Si-doped AlAs (F-43m, 6.25% of Al sites substituted, 1.4×10²¹ cm⁻³), regularly spaced neutral dopants, constrained to the pristine r2SCAN cell, no SO coupling
functional: LAK on r²SCAN geometries
remark: not checked against measurements
E_F relative to the CB edge (undoped host, rigid bands, equal number of added electrons): 0.445 eV
Fermi-level density of states N(E_F) for the same number of electrons in rigid host bands: 5.6e+21 per eV per cm³

hydroxylated α-Al2O3(0001) surface bearing 15.3 bridging OH per nm², reaction OH* + N2H4 → NHNH2* + H2O (surface group's replacement), 1.37 nm² supercell
functional: RPBE//r²SCAN+rVV10
remark: not checked against measurements; a higher saddle may lie on the way; the product isn't quite the equation's
forward barrier from the adsorbed state: 2.46 eV
energy of the transition state with respect to the infinitely separated reactants: 2.27 eV
E(TS) − E(adsorbed products): 0.40 eV

NO adsorbed on fluorinated bixbyite Y2O3(111), with 3.1 bridging F per nm², coverage 0.52 per nm², intact
functional: r²SCAN+rVV10
E_def(surface): 0.03 eV
adsorbate deformation energy: 0.00 eV
interaction energy of the deformed adsorbate and surface: -0.54 eV
E_c^nl contribution to E_ads: -0.14 eV
zero-point energy change upon adsorption (ΔZPE): 0.03 eV
highest-frequency harmonic mode of the adsorbate: 1838 cm^-1

zinc blende SiGe (F-43m, cubic), P incorporated on the Si sublattice complexed with the Si vacancy, ordered compound, not a random alloy, M_tot(q = 0) = 1 μB, M_tot(q = -1) = 2 μB
functional: DD-r²SCAN
remark: the spin is unsure; the same atoms are lower as another defect
(0/-) CTL above the VBM: 0.48 eV
(0/-) CTL below the CBM: 0.62 eV

MgF2 (110), ligand transfer F* + SOCl2 → Cl* + SOFCl, which hands Cl to a top Mg atom (originally bonded to 5 F), 1.58 nm² surface cell
functional: RPBE//r²SCAN+rVV10
remark: not checked against measurements
adsorption energy of the reactant in the initial state, negative when bound: -0.08 eV
reaction energy before product desorption, relative to the separated reactants: 0.95 eV
energy change of reaction at infinite separation of reactants and products, using the lowest-energy form of the surface found: 1.12 eV

a 6-layer stack of BN in Ab Ca Ab Ca Ab Bc stacking, sites lettered from the bottom, anions in capitals
functional: HSE06 on r²SCAN+rVV10 geometries
remark: not checked against measurements
layer-projected weight of the conduction band minimum (CBM) on layer 5 from the bottom: 36 %
layer-projected weight of the conduction band minimum (CBM) on layer 6 from the bottom: 31 %

amorphous Si42C10O64 cell representing H-free SiOC with 9 at.% C, reaction Si-O + HBr → Si-Br + H-O of one molecule with one Si-O bond, scission of a representative 1.63 Å bond, with 4 O around the attacked silicon and 2 Si subtending 134° at the leaving oxygen
functional: r²SCAN+rVV10
remark: the glass is a bond-switching model
zero-point contribution to the precursor-state energy (referenced to the gas-phase molecule and pristine glass): 0.04 eV

bare monoclinic HfO2(001), surface O atom (bonded to 2 Hf; 0.1 Å below the adsorbate-free surface's top heavy atom) beside intact adsorbed SiMe3(NHSiMe3), coverage 0.95 per nm²
functional: r²SCAN ΔSCF on r²SCAN+rVV10 geometries
remark: its lab check passed, but had no case like this; the surface is metastable, as it has a lower form; at best metastable, as a reacted form is lower; a bond of the surface opens
O 1s BE (vs. E_vac of the adsorbate-free surface, one-point calibration to experiment): 534.92 eV
O 1s CLS relative to the substrate component: -1.13 eV
initial-state term of ΔE_B(O 1s) relative to the substrate line: -1.13 eV
O 1s XPS shift due to final-state effects, measured from the substrate's own peak: 0.00 eV

InF3 (01-12), ligand transfer F* + AlCl3 → Cl* + AlFCl2, which hands Cl to a top In atom (originally bonded to 6 F), 1.17 nm² surface cell
functional: HSE06-D3(BJ)//r²SCAN+rVV10
remark: r2SCAN+rVV10 missed its lab check on barriers; a higher saddle may lie on the way; a lower path may exist
activation energy E_a, referenced to the adsorbed state: 0.65 eV
E_TS relative to the separated reactants: -1.77 eV
reverse reaction barrier with the products still adsorbed: 0.17 eV

amorphous In-Ga oxide (In:Ga = 1:5), Ga atom (bonded to 4 O; 3.45 Å from the defect) at interstitial H (charge -1; as H on metal; nearest metals In at 1.8 Å, In at 2.0 Å, Ga at 2.8 Å, Ga at 2.8 Å and In at 3.2 Å)
functional: LAK on r²SCAN geometries
remark: such values missed their lab check; a learned potential made the glass; usually not the lowest form at this charge; includes a lasting rearrangement of the glass; the sign means little, as η is near 1
⁷¹Ga quadrupole coupling constant (C_Q): 18.4 MHz

In2O3 in the amorphous state, O atom (bonded to 4 In; 3.07 Å from the defect) at an O vacancy (charge 0; the missing O was bonded to 4 In; nearest metals In at 2.0 Å, In at 2.2 Å, In at 2.5 Å, In at 2.5 Å and In at 3.4 Å)
functional: DFT (r2SCAN)
remark: not checked against measurements; a learned potential made the glass; it may ionize in a larger cell; with the core hole its sign may differ
initial-state O 1s core-level binding energy shift relative to the O average in the defect-free film: 0.07 eV
change in the atom's initial-state O 1s binding energy on introducing the defect: -0.08 eV

O2 adsorbed on Rh(111) precovered with 1.9 (MeCp) per nm², 1.57 nm² cell
functional: rev-vdW-DF2
d_min(O–Rh), adsorbate O to surface Rh: 1.98 Å
length of the O–O bond in the adsorbed state: 1.45 Å

HfZrO4 (HZO) (P-1, triclinic), K interstitial defect, atomically ordered alloy
functional: DFT (r2SCAN)
remark: a lower state may be missing
number of singly occupied orbitals in the +1 charge state: 0.0
number of singly occupied orbitals in the 0 charge state: 1
m_loc(K), q = 0, PAW-sphere projection: 0.13 Bohr magnetons

short-circuited capacitor of (100)-oriented tetragonal Hf0.5Zr0.5O2 (space group P42/nmc) with (0001)-oriented ruthenium electrodes, 8 cation planes thick, ordered alloy, clamped to the polar phase's lattice, pseudocubic indices, fourfold axis in the plane along the polar phase's long axis, hcp Ru strained to fit the film, abrupt single-domain model
functional: RPBE on r²SCAN+rVV10 geometries
remark: not checked against measurements; the electrode is strained by up to 5.9%
energy measured from that of the same MIM capacitor with a polar film: 79 meV per formula unit
areal interface-plus-field energy relative to the polar capacitor: 0.15 J/m²

a regular Al-O bond near the interface of Al2O3 on 4H-SiC(0001), 1.3 Å into the amorphous Al2O3 from interface 1, the Si face, (0001), of 4H-SiC against Al2O3, total charge 0, reaction: Al-O + H2O → Al-OH + H-O
functional: r²SCAN+rVV10
remark: one path at one site in one model; an end point may not be fully relaxed; r2SCAN's zero-point terms may not suit the hybrids; not checked against measurements
transition-state energy relative to the isolated neutral site and gas-phase H2O: 0.58 eV

amorphous In-Ga-Zn oxide (In:Ga:Zn = 10:1:1), Zn atom (bonded to 4 O; 2.91 Å from the defect) at interstitial H (charge -1; as a hydroxyl; nearest metals In at 2.7 Å, In at 2.8 Å, Zn at 2.9 Å, In at 3.2 Å and In at 3.3 Å)
functional: DFT (r2SCAN)
remark: such values missed their lab check; a learned potential made the glass; it may ionize in a larger cell; metals trap two of the electrons, and in HSE06 such forms are almost never as stable as charge +1
QCC C_Q for Zn-67: 17.3 MHz
η_Q: 0.86

aqueous-phase SiF3-PH2, prior to attack on the bond marked by the dash
functional: B3LYP-D4/C-PCM
interatomic distance r(Si-P) for the bond to the departing group: 2.216 Å

hexagonal ZrB2 (zirconium diboride) (P6/mmm, hexagonal), Cr diffusion via vacancies, substitutional on the Zr site, paired with a Zr vacancy, chemical potentials limited by the elemental phases or spontaneous vacancy formation, competing compounds neglected
functional: RPBE on r²SCAN geometries
remark: the same calculation in r2SCAN missed its lab check; may not be converged with the cell's size; diffusion in real samples may be far faster
Q with thermal equilibrium vacancies (Zr-rich limit): 9.82 eV
Q with thermal equilibrium vacancies (B-rich limit): 6.83 eV

cubic TaC (tantalum monocarbide) (Fm-3m, cubic), Rh diffusion via vacancies, substitutional on the Ta site, paired with V_Ta
functional: RPBE on r²SCAN geometries
remark: not checked against measurements
solute–vacancy binding enthalpy at 0 K (positive when the pair is bound): 0.33 eV

O vacancy with added NH near the interface of Al2O3 on Al0.25Ga0.75N(0001), depth 0.8 Å in a-Al2O3 from interface 1 with the Ga face (0001) of Al0.25Ga0.75N
functional: DFT (r2SCAN)
remark: one site in one model; shallow levels aren't counted
charge state stable throughout the band gap of Al0.25Ga0.75N: 0.00 e

short-circuited TiN(111)/wz-Al0.67Sc0.33N(0001)/TiN(111) heterostructure with each electrode terminated by its Ti plane, 8 cation planes thick, ordered alloy with zigzag chains of the rarer cation, rock-salt TiN strained to fit the film, abrupt single-domain model, with Ta in place of the metal of the electrode's first plane at its top interface
functional: PBEsol with a finer k-mesh on r²SCAN+rVV10 geometries
remark: not checked against measurements; the electrode is strained by up to 5.6%; an electrode reconstructed
areal energy difference ΔE/A (polarised up minus polarised down): -0.78 J/m²

amorphous indium gallium zinc oxide with an atomic ratio of In:Ga:Zn = 3:1:1, Zn atom (with a share of the trapped electrons; neighbours O at 1.96 and 2.06 Å; nearest metal Zn at 2.51 Å; 1.87 Å from the defect) at an O vacancy with one H 2.1 Å away (charge -1; as H on metal; the missing O was bonded to 1 In and 3 Zn; the metals nearest to the vacant site are Zn at 1.6 Å, Zn at 1.9 Å, In at 2.0 Å, Zn at 2.7 Å and Zn at 3.3 Å)
functional: LAK ΔSCF on r²SCAN geometries
remark: not checked against measurements; a learned potential made the glass; it may ionize in a larger cell; metals trap two of the electrons, and in HSE06 such forms are almost never as stable as charge +1; without the cell's charged background, about 0.2 eV higher per unit of positive charge
ΔE_B(Zn 2p) with respect to the pristine-film Zn average: 0.23 eV

amorphous In-Ga oxide (In:Ga = 1:2), Ga atom (neighbours O at 1.83, 1.88 and 1.91 Å; H at 1.52 Å; nearest metal Ga at 3.09 Å; 1.52 Å from the defect) at interstitial H (charge -1; as H on metal; nearest metals Ga at 1.5 Å, Ga at 2.8 Å, Ga at 3.0 Å, Ga at 3.3 Å and In at 3.4 Å)
functional: HSE06 ΔSCF on r²SCAN geometries
remark: not checked against measurements; a learned potential made the glass; usually not the lowest form at this charge; without the cell's charged background, about 0.2 eV higher per unit of positive charge
ΔE_B(Ga 2p) with respect to the pristine-film Ga average: -0.43 eV

Cu substituting for Co at the coincidence interface of Si-terminated CoSi2(111) with Si-terminated 3C-SiC(111), one solute atom per 1.10 nm², matched at 9:13 surface cells, rotated by 13.9°, SiC strained by 1.5% and 1.5%
functional: DFT (r2SCAN)
remark: this method missed its lab check; an idealized interface, with no sites tried inside the SiC
free-surface minus interface segregation energy per solute atom (Rice-Wang, negative = embrittling), with the solute on the CoSi2 fracture surface: -0.34 eV
change in Griffith work of interfacial separation due to the solute, per unit area, solute on the CoSi2 free surface after cleavage: -0.05 J/m²